Calculated properties

rock-salt KCl, at 8 GPa by GW (G₀W₀@PBE) => theoretical minimum direct energy gap 8.874 eV [expt.: KCl (NaCl structure, Fm-3m) at ambient pressure: band gap = 8.5 eV (approximate value)]
YAlN2 in P3m1 by GW (G₀W₀@PBE) => theoretical minimum direct energy gap 3.396 eV